Formula & Symmetry & Theory & HSE06 valence-band split-off energy [eV] & HSE06 spin splitting at the valence band maximum [meV] & α$_R$ (VBM, HSE06) [eV Å] & Uniaxial share of the spin texture around the valence band maximum, calculated with HSE06 [%] & Overall proportion of VBM spin polarization along one axis from HSE06 [%] & Valley splitting energy at the top of the valence band with the HSE06 hybrid functional [meV] \\
\hline
ScTaPt2Sn2 & I-42d & HSE06 with spin-orbit coupling & 0.412 & 74 & 0.05 & 53 & 53 & 0.000 \\